When YBi3O6 (R-3) is calculated with hybrid DFT (HSE06), the net spin moment is 0.0 μB/atom.
We ran DFT (r2SCAN) on MgAs2O6 (P42/mnm) and found that its net spin moment is 0.0 μB/atom.
We ran r2SCAN+D4 on TiP2O7NH3 (P3) and found that its net spin moment is 0.0 μB/atom.
We ran DFT (r2SCAN) on AlCrMn2 (Fm-3m) and found that its net spin moment is 1.1 μB/atom.
We ran r2SCAN+rVV10 on LaRhO3 (Pnma) and found that its net spin moment is 0.0 μB/atom.
We ran DFT (r2SCAN) on Na7Be8MnSiO32As7 (C2) (remark: the magnetic order is undecided) and found that its net spin moment is 0.1 μB/atom.
When Sc2B2Bi (P-6m2) is calculated with DFT (r2SCAN), the net spin moment is 0.0 μB/atom.
We ran DFT (r2SCAN) on Ir4Sb5Te3 (R3) and found that its net spin moment is 0.0 μB/atom.
We ran DFT (r2SCAN) on SnZr2ScN2 (P63/mmc) and found that its net spin moment is 0.0 μB/atom.
We ran DFT (r2SCAN) on CsZr12Si12Te7Se5I (Amm2) and found that its net spin moment is 0.0 μB/atom.
When CsPt2Se3 (R-3m) is calculated with r2SCAN+rVV10, the net spin moment is 0.0 μB/atom.
When SnGaSbO6 (Cmmm) is calculated with DFT (r2SCAN), the net spin moment is 0.0 μB/atom.
We ran DFT (r2SCAN) on WSi2P4 (P21/m) and found that its net spin moment is 0.0 μB/atom.
We ran DFT (r2SCAN) on BiAgO3 (Im-3) and found that its net spin moment is 0.0 μB/atom.
When Re2V4Si4O25 (P-1) is calculated with r2SCAN+rVV10, the net spin moment is 0.0 μB/atom.
When ordered Sr0.5Ca0.5TiO3 (Pmc21) is calculated with DFT (r2SCAN), the net spin moment is 0.0 μB/atom.
When CaNiBN (P4/nmm) is calculated with r2SCAN+rVV10, the net spin moment is 0.0 μB/atom.
We ran r2SCAN+rVV10 on AcIrSe3 (Pnma) and found that its net spin moment is 0.0 μB/atom.
When W6GdLa3O23F (P1) is calculated with DFT (r2SCAN) (remark: the magnetic order is undecided), the net spin moment is 0.2 μB/atom.
We ran DFT (r2SCAN) on Mo2CrGd2O12 (Pba2) (remark: the magnetic order is undecided) and found that its net spin moment is 0.0 μB/atom.
We ran DFT (r2SCAN) on Ti6Si8SbSe (Imm2) and found that its net spin moment is 0.0 μB/atom.
When In2Pd11Ti7 (Imm2) is calculated with DFT (r2SCAN) (remark: the magnetic order is undecided), the net spin moment is 0.1 μB/atom.
We ran DFT (r2SCAN) on WAlO4 (I41md) and found that its net spin moment is 0.0 μB/atom.
When wurtzite CdO (P63mc) is calculated with DFT (r2SCAN), the net spin moment is 0.0 μB/atom.
When GeO2 (Pbca) is calculated with hybrid DFT (HSE06), the net spin moment is 0.0 μB/atom.
When Mo13Sb2 (I4/mmm) is calculated with DFT (r2SCAN), the net spin moment is 0.0 μB/atom.
When LiMnPtSn (F-43m) is calculated with DFT (r2SCAN), the net spin moment is 1.0 μB/atom.
We ran HSEsol on WAl2O6 (P42/mnm) and found that its net spin moment is 0.0 μB/atom.
We ran hybrid DFT (HSE06) on stishovite (SiO2) (P42/mnm) and found that its net spin moment is 0.0 μB/atom.
When MnSi2 (C2/m) is calculated with DFT (r2SCAN), the net spin moment is 0.0 μB/atom.
We ran DFT (r2SCAN) on Al (P-3m1) and found that its net spin moment is 0.0 μB/atom.
When Al2IrV3 (P6/mmm) is calculated with DFT-PBEsol, the net spin moment is 0.0 μB/atom.